DFT results

We ran r2SCAN+rVV10 on Y₃Ba₂Te₄F₂ in P3̄m1 and found that its least plasma energy over polarisations is 0.96 eV, its ratio of the second-greatest to the greatest of the three principal plasma energies is 1, its share of sunlight that a flat surface absorbs is 55 %, its transmittance of daylight through a film 200 nm thick is 12 %, its plasmonic quality −ε1/ε2 at 555 nm is 0.00 and its reflectance at 555 nm is 8 %. We ran r2SCAN on Li₂Na₅Te₂ in P4/nmm and found that its least plasma energy over polarisations is 0.13 eV, its ratio of the second-greatest to the greatest of the three principal plasma energies is 1, its share of sunlight that a flat surface absorbs is 48 %, its transmittance of daylight through a film 10 nm thick is 93 %, its plasmonic quality −ε1/ε2 at 800 nm is 7.19 and its reflectance at 800 nm is 86 %. We ran r2SCAN on Na2PtAl3O6 in R-3m and found that its least plasma energy over polarisations is 0.00 eV, its ratio of the second-greatest to the greatest of the three principal plasma energies is 1, its share of sunlight that a flat surface absorbs is 71 %, its transmittance of daylight through a film 10 nm thick is 86 %, its plasmonic quality −ε1/ε2 at 633 nm is 0.00 and its reflectance at 633 nm is 12 %. We ran r2SCAN on CdTlO₂ in P4/mmm and found that its least plasma energy over polarisations is 4.14 eV, its ratio of the second-greatest to the greatest of the three principal plasma energies is 0.84, its share of sunlight that a flat surface absorbs is 54 %, its transmittance of daylight through a film 10 nm thick is 91 %, its plasmonic quality −ε1/ε2 at 633 nm is 0.00 and its reflectance at 633 nm is 19 %. We ran r2SCAN on cubic perovskite NiCaH₃ and found that its least plasma energy over polarisations is 5.34 eV, its ratio of the second-greatest to the greatest of the three principal plasma energies is 1, its share of sunlight that a flat surface absorbs is 38 %, its transmittance of daylight through a film 10 nm thick is 77 %, its plasmonic quality −ε1/ε2 at 633 nm is 0.41 and its reflectance at 633 nm is 29 %. When Bi₂Li₄O in Cmmm (wavelength: 633, thickness: 10) is calculated with r2SCAN, the least plasma energy over polarisations is 0.03 eV, the ratio of the second-greatest to the greatest of the three principal plasma energies is 0.97, the reflectance at 633 nm is 83 %, the plasmonic quality −ε1/ε2 at 633 nm is 10.00, the lightness L* is 86 and the redness a* is 7. When Sc₃NaO₃N in Pm3̄m is calculated with r2SCAN, the least plasma energy over polarisations is 4.31 eV, the ratio of the second-greatest to the greatest of the three principal plasma energies is 1, the share of sunlight that a flat surface absorbs is 49 %, the transmittance of daylight through a film 10 nm thick is 94 %, the plasmonic quality −ε1/ε2 at 633 nm is 1.24 and the reflectance at 633 nm is 52 %. When Ba7Bi8O24 in I-4 is calculated with r2SCAN, the least plasma energy over polarisations is 2.42 eV, the ratio of the second-greatest to the greatest of the three principal plasma energies is 1, the share of sunlight that a flat surface absorbs is 67 %, the transmittance of daylight through a film 10 nm thick is 85 %, the plasmonic quality −ε1/ε2 at 633 nm is 0.00 and the reflectance at 633 nm is 6 %.